A Ga atom (bonded to 5 O; to 4 O without the defect; 3.62 Å from the defect) at an O vacancy (charge +2; the missing O was bonded to 3 Ga; nearest metals Ga at 2.5 Å, Ga at 2.6 Å, Ga at 2.8 Å, Zn at 3.5 Å and Ga at 3.6 Å) in amorphous multicomponent oxide with In, Ga and Zn cations in a mole ratio of 1:2:1 was studied in HSE06 on r2SCAN geometries (remark: such values missed their lab check; a learned potential made the glass; includes a lasting rearrangement of the glass), where its quadrupole coupling C_Q of ⁷¹Ga equals -15.5 MHz. H2O on an initially clean (111) surface of CoSi2, topmost layers Si-Co-Si (adsorbed without dissociation, 0.91/nm²) was studied in r2SCAN+rVV10, where its deformation energy of the surface equals 0.04 eV, its deformation energy of the adsorbate equals 0.02 eV, its interaction energy of the deformed adsorbate and surface equals -0.59 eV, its nonlocal dispersion term of the adsorption energy equals -0.13 eV, its zero-point energy change on adsorption equals 0.08 eV and its highest harmonic wavenumber of the adsorbate equals 3640 cm-1. Within HSE06, interstitial Cu in AlSb (F-43m) (with the pure elements as reservoirs) (remark: a lower state may be missing; the guest may have taken a host atom's site; not checked against measurements) is found to have a formation energy with Fermi level at valence band top (charge -1) of 2.86 eV. MoCl5 adsorbed on amorphous RuO2 film on Ru(0001) bearing 3.8 OH/nm² (model of the native oxide on Ru) (in-plane cell area 1.57 nm²) was studied in RPBE//r2SCAN+rVV10 (remark: not checked against measurements; includes a change of the surface's moments; includes a rearrangement of the surface; its electronic state is in doubt; one patch of a glass that a learned potential made), where its molecular adsorption energy (negative if bound) equals -0.68 eV. Within r2SCAN ΔSCF on r2SCAN+rVV10 geometries, a C atom (in C3H7Cl2Si; bonded to 2 H and 2 C) of reacted Si(nPr)Cl3 (split into C3H7Cl2Si (on Ti) and Cl (on Ti)) on clean TiN(100) surface (adsorbed at a surface density of 0.86 × 10¹⁴ per cm²) (remark: its lab check passed, but had no case like this; other products may be lower; the hole is probably overscreened in this small cell; a charge-transfer final state, so the main line may lie higher) is found to have a core-level C 1s binding energy (from the Fermi level, calibrated to one measured line) of 285.74 eV. Ga-substituted ZnO (P63mc, Zn-site dopant fraction 6.25%, dopant concentration 2.6×10²¹ cm⁻³) (without spin-orbit coupling, periodic arrangement of neutral dopant atoms, undoped bulk r2SCAN cell dimensions) was studied in TASK on r2SCAN geometries (remark: the same calculation in HSE06 missed its lab check), where its calculated change in the band gap (undoped host with as many electrons in jellium) equals -0.145 eV, its rise of the absorption edge (undoped host with as many electrons in jellium) equals 1.833 eV, its optical effective mass (undoped host with as many electrons in jellium) equals 0.556 m_e and its unscreened plasma energy (undoped host with as many electrons in jellium) equals 2.56 eV. V_Pd–V_Si complex in PdSi (Pnma, #62) was studied in PBEsol (remark: not checked against measurements), where its binding energy (positive if they attract) (Si vacancy and Pd vacancy) equals 0.11 eV. Pt on a lattice site in diamond (C) (300 K, defect conc. 1E20/cm3, q = -1, 3 unpaired e⁻, relaxation-time approx., excl. free-carrier scattering) was studied in PBEsol (partly with r2SCAN force constants) + T-matrix and Boltzmann transport (remark: the same calculation in r2SCAN missed its lab check on dopants that give free carriers; leaves out scattering by the defect's spin or reorientation; from a small supercell, whose images affect the defect strongly), where its phonon frequency (below which 50% of the heat is carried) equals 13 THz and its phonon mean free path (below which 50% of the heat is carried) equals 140 nm. the gas-phase dissociative ionization e⁻ + GaCl(OMe) → GaCl + OCH3⁺ (rearranged) + 2 e⁻ was studied in r2SCAN-D4//ωB97X-D3(BJ) (remark: not checked against measurements), where its thermochemical threshold energy at 0 K equals 8.94 eV. Within r2SCAN+rVV10, a free-standing (0001) film of 7 cation layers cut from α (corundum, R-3c) Al2O3 (indexed on a 4.8 × 4.8 × 13.0 Å cell, 2×2 cell, bare) (remark: not checked against measurements) is found to have a surface stress along the cell's 9.50 Å edge (positive if tensile) of -4.41 N/m, a surface stress perpendicular to the cell's 9.50 Å edge (positive if tensile) of -4.42 N/m and a magnitude of the shear surface stress along the cell's 9.50 Å edge of 0.00 N/m. An O atom (neighbours Zn at 1.85 Å (which has 3 O), Zn at 1.91 Å (4 O), In at 2.08 Å (6 O)) in amorphous InGaZnO4 of low density (4.75 g/cm³) (defect-free, quenched sample 2, 1 eV broadening, energy scale calibrated to ZnO's measured peak) was studied in r2SCAN with half a core hole (remark: not checked against measurements; a learned potential made the glass), where its peak cross-section of the O K-edge absorption (1st of 3 peaks) equals 0.91 Mb, its peak cross-section of the O K-edge absorption (2nd of 3 peaks) equals 1.09 Mb and its peak cross-section of the O K-edge absorption (3rd of 3 peaks) equals 0.77 Mb. adsorbed BH3 on Mo(110) with preadsorbed (CH3)3CN at 1.7 per nm² (slab cell with a surface area of 1.75 nm²) was studied in RPBE//rev-vdW-DF2 (remark: the same calculation in rev-vdW-DF2 missed its lab check on clean surfaces), where its adsorption energy (negative if bound) equals -2.46 eV. gaseous CH2BrI (name: bromoiodomethane) was studied in ωB97X-D3(BJ), where its Hirshfeld charge on the C atom equals -0.10 e, its Hirshfeld charge on each H atom equals 0.06 e, its Hirshfeld charge on the Br atom equals -0.03 e and its Hirshfeld charge on the I atom equals 0.00 e. Within a collision-limit estimate on PBE0-D3(BJ), the gas-phase reaction BiH2(tBu) → BiH2 + tBu (remark: not checked against measurements) is found to have a log10 of an upper bound on the high-pressure rate constant in s⁻¹ (200 °C) of 1.1, a log10 of an upper bound on the high-pressure rate constant in s⁻¹ (300 °C) of 4.2 and a log10 of an upper bound on the high-pressure rate constant in s⁻¹ (400 °C) of 6.3. gaseous RuEt(CO)⁺ (singlet, rearranged, cation of: carbonyl(ethyl)ruthenium) was studied in B2GP-PLYP-D3(BJ)//ωB97X-D3(BJ) (remark: a ground state's spin is unsure), where its electronic energy of the triplet relative to the singlet equals 0.32 eV. interstitial H near the interface of SiO2 on the polar faces of Al0.25Ga0.75N (4.8 Å into the Al0.25Ga0.75N from interface 2, the N face, (000-1), of Al0.25Ga0.75N against SiO2, bonded to 1 N at charge +1, bonded to 2 Al + 1 Ga at charge -1) was studied in HSE06 (remark: one site in one model; one charge is only metastable; this method missed its lab check), where its transition level above valence band of Al0.25Ga0.75N (+1/0) equals 4.01 eV, its transition level below conduction band of Al0.25Ga0.75N (+1/0) equals -0.29 eV, its transition level above valence band of amorphous SiO2 (+1/0) equals 4.95 eV and its transition level below conduction band of amorphous SiO2 (+1/0) equals 2.52 eV. InAs:Se (F-43m, N_Se = 2.8×10²⁰ cm⁻³, 1.56% of As sites) (periodically repeated neutral impurity, at the pure host's r2SCAN+rVV10 lattice constants, SOC not included) was studied in LAK on r2SCAN geometries (remark: not checked against measurements), where its dopant scattering potential for electrons (rms matrix element times cell volume, between states 0.45 Å⁻¹ apart and 1.25 eV from the band edge) equals 82 eV Å³. the gas-phase reaction Sr(NEtMe)2 → Sr(NEtMe) + NEtMe was studied in a collision-limit estimate on ωB97M-V//PBE0-D3(BJ) (remark: not checked against measurements), where its log10 of an upper bound on the high-pressure rate constant in s⁻¹ (200 °C) equals -9.0, its log10 of an upper bound on the high-pressure rate constant in s⁻¹ (300 °C) equals -3.9 and its log10 of an upper bound on the high-pressure rate constant in s⁻¹ (400 °C) equals -0.4. anatase TiO2:Be (1 Be replacing Ti, 1 O vacancy, 16-formula-unit cell) (most stable configuration found, fully relaxed cell) was studied in HSE06 on r2SCAN+rVV10 geometries (remark: the same calculation in r2SCAN+rVV10 missed its lab check; the rutile cell is partly reconstructed; the rutile cell can't hold a distortion that may lower it; these methods wrongly put other TiO2 phases below rutile), where its energy relative to the rutile phase equals -51.9 meV per formula unit. one Rh atom on free-standing monolayer 1H-MoS2 with one Mo vacancy (at the transition state for passing through) was studied in r2SCAN+rVV10, where its distance from the sheet's mid-plane equals 2.06 Å, its Bader charge of Rh equals 0.41 e, its Hirshfeld moment of Rh equals 0.55 μB, its net spin moment equals 1 μB, its shortest Rh-S distance equals 2.18 Å and its deformation energy of the sheet equals 0.53 eV. Within r2SCAN+rVV10, gadolinium-doped wurtzite Al0.67Sc0.33N (12.5% of cation sites) (stress-free, one Al26Sc16Gd6N48 SQS, homogeneous ferroelectric reversal along the path through the layered-hexagonal nonpolar reference) is found to have a spontaneous polarization (half the charge switched along c) of 96.8 μC/cm², a mean travel of the anions relative to the cations of 0.981 Å and an effective charge of an anion over its travel of -3.05 e. Within r2SCAN+rVV10, SiH2(NMe2)2 adsorbed on bare RuAl(110) (adsorbed without dissociation, 1.00/nm²) (remark: this method missed its lab check; at best metastable, as a reacted form is lower in r2SCAN+rVV10) is found to have an adsorption energy (negative if bound) of -1.94 eV. an O vacancy with added 2 H near the interface of amorphous SiO2 on amorphous InGaZnO4 (model 2) (at a depth of 3.2 Å in amorphous InGaZnO4 from interface 1) was studied in HISS (remark: one site in one model; the passivant doesn't stay bonded at the defect; not checked against measurements), where its binding energy (positive if bound) relative to 2 free H atoms (Fermi level at the CBM of amorphous InGaZnO4) equals 4.68 eV. An O atom (bonded to 2 In, 1 Ga and 1 Zn; 3.61 Å from the defect) at interstitial H (charge -1; as H on metal; nearest metals In at 1.7 Å, Ga at 1.9 Å, Zn at 2.9 Å, Ga at 3.0 Å and Ga at 3.2 Å) in amorphous multicomponent oxide with In, Ga and Zn cations in a mole ratio of 3:1:2 was studied in r²SCAN (remark: such values missed their lab check; a learned potential made the glass; usually not the lowest form at this charge), where its quadrupole coupling C_Q of ¹⁷O equals 3.09 MHz and its field-gradient asymmetry η equals 0.34.